| crystal | symmetry | case | theory | remark | result |
|---|---|---|---|---|---|
| 2H-MoSe2 | - | substitutional magnesium impurity at the molybdenum site, growth conditions chosen to minimise the dopant's formation energy, chemical potentials of -2.88 eV (Mg) and -2.13 eV (Mo) referenced to the elements | r²SCAN+rVV10 with HSE06 band edges | not checked against measurements | defect formation energy ΔHD,q (q = 0, EF = EV) 3.54 eV; defect formation energy ΔHD,q (q = -1, EF = EV) 3.89 eV; defect formation energy ΔHD,q (q = -2, EF = EV) 4.88 eV; ΔHf (EF = E_VBM + Eg/2) 3.19 eV |
| amorphous indium gallium zinc oxide with an atomic ratio of In:Ga:Zn = 2:1:2 | - | Zn atom (bonded to 5 O at 1.99 to 2.26 Å), defect-free quenched configuration #3 | LAK on r²SCAN geometries | such values missed their lab check; a learned potential made the glass | ⁶⁷Zn quadrupolar coupling constant C_Q 7.0 MHz |
| AbA BaB AbA BaB polytype of 4-layer WSe2 | - | site order: bottom to top, uppercase = anion | LDA | not checked against measurements | interplanar spacing across the van der Waals gap between layers 1 and 2 from the bottom 3.068 Å; interplanar spacing across the van der Waals gap between layers 2 and 3 from the bottom 3.076 Å; interplanar spacing across the van der Waals gap between layers 3 and 4 from the bottom 3.068 Å |
| polar orthorhombic (Pca21) HfO2 with Ni on 9.38% of the cation sites and compensating vacancies on 4.69% of the O sites | - | stress-free, one quasi-random Hf29Ni3O61 cell | PBEsol | not checked against measurements; the gap is narrow, which makes responses unsure | Hill-averaged bulk modulus 194 GPa; shear modulus (Voigt–Reuss–Hill average) 85 GPa |
| amorphous SiO2 surface with Si-CH3 species at an areal density of 4.1 nm⁻² | - | C atom (bonded to 3 H and C; C-C 1.50 Å) of intact adsorbed AlMe2(OiPr), surface coverage 0.69 nm⁻² | HSE06 ΔSCF on r²SCAN+rVV10 geometries | its lab check passed, but had no case like this; one small patch, and a learned potential made the glass | EB(C 1s) (adsorbate-free surface E_vac = 0, calibrated to one experimental line) 289.44 eV |
| Al0.25Ga0.75N(0001) with co-adsorbed H on surrounding sites | - | reaction NH2* + H* → NH3(g) (recombinative desorption) at two neighbouring top atoms (Ga-NH2 and Ga-H), 75% H coverage of the top-layer atoms, lateral cell area 1.04 nm² | HSE06-D3(BJ)//r²SCAN+rVV10 | not checked against measurements; one random arrangement of the alloy; the surface rearranged as it relaxed | ΔE_rxn (separated products) 2.99 eV; reaction energy, final state = products on the surface before desorption 1.11 eV; ΔE_des of the gaseous product 1.89 eV |
| oxygen-vacancy–fluorine complex near the interface of an amorphous HfO2 film on amorphous InGaZn4O7 | - | 2.7 angstroms inside the InGaZn4O7 (amorphous) from interface 1 | r²SCAN | one site in one model; shallow levels aren't counted | Fermi-level-independent charge state in the band gap of amorphous InGaZn4O7 1 e |
| O at an interstitial site in amorphous Ga-Zn oxide (Ga:Zn = 1:5 at. ratio) | - | - | HISS | a learned potential made the glass; not checked against measurements, and a related check on crystals missed | site-to-site variation (standard deviation) of the 0/-2 defect level 0.12 eV; std. dev. among sites of the 0/-2 transition energy level w.r.t. the VBM 0.14 eV |
| Ru | #194 | jump of one solute Cu atom into a neighboring Ru vacancy, 2.7 Å hop along (1, 1, 0) in fractional coordinates | PBEsol | not checked against measurements | activation barrier for the jump 1.23 eV |
| layer of F adatoms on the (110) surface of CoSi2 with mixed Co-Si termination | - | lateral cell area: 1.21 nm² | rev-vdW-DF2 | not checked against measurements; the surface itself rearranges; lies above a mixture of thinner and denser layers in rev-vdW-DF2; may be far too high, as forms that rebuild the surface were set aside | mean energy of formation per adsorbate from F2(g) at 14.0 per nm² -3.64 eV |
| atomic Al adsorbed on Al/Ni-terminated NiAl(110) precovered with 10.7 O per nm² | - | lateral cell area: 0.94 nm² | optB88-vdW//rev-vdW-DF2 | the same calculation in rev-vdW-DF2 missed its lab check on clean surfaces | formation energy with respect to Al(s) -1.10 eV; shift in adsorption energy vs. the clean surface (positive if weaker) -1.22 eV |
| c-AsB | - | H_i diffusion, path: the lowest for long-range travel, charge -1 | r²SCAN | not checked against measurements | activation energy for migration 0.99 eV; pressure derivative of the migration barrier, dE_m/dP 0.5 Å3; minimum ∂Em/∂ε_biax over orientations, (001) plane, tensile strain positive -49 meV/%; dE_m/dε for in-plane biaxial strain, (001) plane (ε > 0 in tension, max. over orientations) 79 meV/%; (∂Em/∂ε)_min over orientations, uniaxial stress along [110], tension positive -118 meV/%; largest (most positive) strain coefficient of the migration energy among orientations, under uniaxial tension along [110] 70 meV/% |
| AlN | - | substitutional arsenic impurity at the nitrogen site | DD-RSH-CAM | - | ZPL energy for electron capture by the +1 charge state 4.61 eV; lattice relaxation energy for electron capture by the +1 charge state 0.72 eV; mean phonon energy ħω for electron capture at q = +1 78 meV; lower bound on the HR factor for electron capture at charge +1 9.3; classical ΔEb for nonradiative electron capture at charge +1 5.26 eV; Eem (radiative e⁻ capture, initial charge +1) 3.89 eV |
| tetragonal (P42/nmc) ZrO2 with uncompensated vacancies on 1.56% of the O sites | - | clamped to the polar phase's (111) plane at +2% biaxial strain, in its own lowest orientation, Zr32O63 cell | LDA | not checked against measurements | min(apc, bpc, cpc) 5.066 Å; intermediate edge length of the pseudocubic cell 5.066 Å; largest of the three pseudocubic cell lengths 5.163 Å |
| Ru self-diffusion along the coincidence interface of Ru(0001) with N-terminated WC-type TaN(0001) | - | domain-matched at 16:13 surface unit cells, 13.9° twist, TaN carrying strains of 2.2% and 2.2% | PBEsol | the same calculation in r2SCAN missed its lab check; an idealized interface | diffusion activation energy along [2-1-10], including any defect formation 2.78 eV; diffusion activation energy along [01-10], including any defect formation 2.78 eV; activation energy difference relative to bulk diffusion, along the easiest direction -2.78 eV |
| a-InGaZnO4 at a low density of 5.24 g/cm³ | - | In atom (bonded to 5 O; 2.78 Å from the defect) at interstitial H (charge +1; as a hydroxyl; nearest metals Zn at 2.6 Å, Zn at 2.6 Å, In at 2.8 Å, In at 2.9 Å and Ga at 3.2 Å) | r²SCAN | not checked against measurements; a learned potential made the glass; without the cell's charged background, about 0.2 eV higher per unit of positive charge; with the core hole its sign may differ | initial-state In 1s binding energy relative to the average for indium in the defect-free film -0.28 eV; initial-state indium 1s core-electron binding energy minus that of the same atom without the defect 0.29 eV |
| W_4 cluster adsorbed on Cu(100) | - | most favorable adsorption geometry found, cluster unreacted with the surface | r²SCAN+rVV10 | this method missed its lab check | average adatom–adatom binding energy per atom of the cluster, isolated-adatom reference (positive = attractive) 2.36 eV; energy to remove one atom from the cluster as an isolated adatom 3.43 eV; energy per metal atom referenced to the bulk phase of the metal 2.47 eV; cluster binding energy per atom with respect to atoms in vacuum (> 0 if bound) 5.88 eV; dissociation energy into adsorbed 2-atom and 2-atom clusters 3.38 eV |
| NiCl2(10-14) surface | - | ligand transfer Cl* + CF3COOH → CF3COO* + HCl, which hands CF3COO to a top Ni atom (originally bonded to 5 Cl), A = 1.44 nm² per surface cell | transition-state theory on RPBE//r²SCAN+rVV10 | r2SCAN+rVV10 missed its lab check on barriers; a lower path may exist; the products lie above the transition state | log10 of the gas-surface reaction rate per open site in s⁻¹ at 1 Torr and 150 °C, gas phase as the initial state -11.3; log10 of the gas-surface reaction rate per open site in s⁻¹ at 1 Torr and 250 °C, gas phase as the initial state -9.1; log10 of the gas-surface reaction rate per open site in s⁻¹ at 1 Torr and 350 °C, gas phase as the initial state -7.6; log10 of the surface reaction rate constant in s⁻¹ at 150 °C, from the adsorbed state -0.3; log10 of the surface reaction rate constant in s⁻¹ at 250 °C, from the adsorbed state 2.2; log10 of the surface reaction rate constant in s⁻¹ at 350 °C, from the adsorbed state 3.9 |
| N4Si3 | - | recoiling N atom, beta-Si3N4, struck atom on no threefold rotation axis, 3 bonds to Si, box of 182 atoms at 0 K, initial kinetic energy 29.7 eV directed along [-0.5 1 -0.5 -0.02], 62° from the vector to a bonded atom, N atom 4.8 Å ahead and 0.0 Å off the recoil line, single simulation | r²SCAN | not checked against measurements | total formation energy of the relaxed residual defects 10.05 eV |
| (Mg, Hf)-codoped w-Al0.67Sc0.33N with Mg on 4.17% and Hf on 4.17% of cation sites | - | unstressed single-domain crystal, disorder represented by a single Al28Sc16Hf2Mg2N48 quasirandom cell | LDA | not checked against measurements | stiffness matrix element C11 296 GPa; stiffness matrix element C12 160 GPa; stiffness matrix element C13 144 GPa; stiffness matrix element C33 157 GPa; stiffness matrix element C44 102 GPa |
| SiH3SiH2(ads) → SiH3(ads) + SiH2(ads) on Mo3Si(110) with Si termination | - | - | harmonic transition-state theory on optB88-vdW//rev-vdW-DF2 | the same calculation in rev-vdW-DF2 missed its lab check on barriers | log10 of the backward rate constant in site⁻¹ s⁻¹ at 300 °C and unit coverages 7.4 |
| Al2MgO4 spinel | - | substitutional indium impurity at the magnesium site, μi = μi(pure element) for every species | HSE06 | not checked against measurements | ΔHf (EF = E_VBM + Eg/2) 3.60 eV; equilibrium charge state for a mid-gap Fermi level 1 e; defect formation energy ΔHD,q (q = +1, EF = EV) 0.01 eV; defect formation energy ΔHD,q (q = 0, EF = EV) 5.87 eV; defect formation energy ΔHD,q (q = -1, EF = EV) 12.31 eV |
| S substituting for Ni at the metastable form of the coincidence interface of NiAl(110) with N-terminated wurtzite AlN(000-1) | - | 1 solute per 0.93 nm², 8:11 surface unit cell match, twist angle 12.4°, AlN strain 3.7% and -2.7% | PBEsol | the same calculation in r2SCAN missed its lab check; an idealized interface, with no sites tried inside the AlN; the clean interface may be only metastable; a lower, rearranged form isn't counted; the conductor would break within itself first; the fracture surfaces are metastable | ΔW_sep per solute atom (Rice-Wang), solute on the NiAl fracture surface, negative for embrittlement -1.88 eV |
| the reaction AlH3F* → AlH2F* + H* on W(110) | - | - | RPBE//rev-vdW-DF2 | this method puts whole depositions too far uphill | ΔrE for separately adsorbed species -0.23 eV |
| wurtzite Ga0.75Sc0.25N doped with 2.08% La on the cation sites | - | unstressed single-domain crystal, disorder represented by a single Ga35Sc12LaN48 quasirandom cell | r²SCAN | not checked against measurements | piezoelectric coefficient e33 1.49 C/m²; piezoelectric coefficient e31 -0.49 C/m²; piezoelectric coefficient e15 -0.29 C/m²; thin-film piezoelectric stress constant e31,f (clamped) -1.14 C/m² |
| the reaction Ir(C2H4)2(acac)(g) + 3 NH3(g) → Ir(s) + 2 C2H4(g) + 3 HCN(g) + 2 CO(g) + 13/2 H2(g) | - | acac: acetylacetonate | CCSD(T) with measured sublimation enthalpies | - | ΔHr at 298 K 6.88 eV |
| amorphous MoO3 with 4.1 OH per nm² (a model of molybdenum's native oxide) | - | reaction Hf(NMe2)4 → Hf(NMe2)3* + NMe2* (Hf(NMe2)4 = tetrakis(dimethylamido)hafnium) at a full inhibitor layer of (dimethylamino)trimethylsilane (bound by SiMe3(NMe2) + H* → SiC3H9* + C2H7N; 2.7 per nm²), 1.46 nm² cell | HSE06-D3(BJ)//r²SCAN+rVV10 | not checked against measurements; a surface atom is drawn up, over an unknown barrier; from a constrained structure, not a true saddle; one patch of a glass that a learned potential made | transition-state energy relative to the separated reactants 0.17 eV; activation barrier from the adsorbed state 1.05 eV; change in transition-state energy on inhibition, inhibited minus uninhibited, most favourable site on each surface 0.98 eV |
| the aqueous cleavage of the Si-O bond of Si(OSiH3)2F-OSiH3 (a cluster model of SiO2) by F⁻ | - | 3 further explicit waters, etchant at 1 mol/L, associative path | PBE0-D3(BJ)/SMD//B3LYP-D4 | this method missed its lab check; the change with temperature is unreliable | log10 of the reaction rate per bond in 1/s from the Eyring equation at 80 °C with 1 M etchant -1.5 |
| monoclinic HfO2(010) between TiN(001) electrodes | - | Hf atom (bonded to 6 O at 1.92 to 2.23 Å; 5.4 Å into the monoclinic HfO2(010) from the electrode's outer plane) in a stack | r²SCAN | one small model of the interface; the stack has a lower, rebuilt form | ground-state atoms-in-molecules (AIM) charge on Hf 2.69 e |
| amorphous indium gallium zinc oxide with an atomic ratio of In:Ga:Zn = 2:1:1 | - | O atom (neighbours Ga at 1.83 Å (which has 4 O), Ga at 1.91 Å (5 O), In at 2.07 Å (6 O)), defect-free quenched configuration #6 | r²SCAN ΔSCF | not checked against measurements; a learned potential made the glass | O 1s BE shift vs. mean O BE of the defect-free film 0.46 eV |
| N dangling-bond defect (two Si back bonds) near the nitrogen-incorporated SiO2/Si(110) interface | - | 0.3 Å into the amorphous SiO2 from interface 2, total charge +1, reaction: N-H + H in a bond of the channel → bare N + H2 | r²SCAN + transition-state theory with a kT/h prefactor | one path at one site in one model; a route with other bond changes is lower; not checked against measurements | log10(k_forward [s⁻¹]), ZPE included, at 125 °C -13.5; log10(k_forward [s⁻¹]), ZPE included, at 400 °C -2.5; log10(k_reverse [s⁻¹]) at 125 °C, incl. ZPE -10.0; log10(k_reverse [s⁻¹]) at 400 °C, incl. ZPE -0.4 |
| amorphous In-Ga oxide (In:Ga = 3:1) | - | In atom (bonded to 5 O; 3.87 Å from the defect) at interstitial H (charge -1; as a hydroxyl; nearest metals In at 2.7 Å, In at 2.7 Å, In at 2.7 Å, In at 2.8 Å and In at 2.9 Å) | r²SCAN | such values missed their lab check, which had only other elements; a learned potential made the glass; it may ionize in a larger cell; metals trap two of the electrons, and in HSE06 such forms are almost never as stable as charge +1 | ¹¹⁵In quadrupolar coupling constant C_Q -141 MHz; electric-field-gradient (EFG) asymmetry η 0.55 |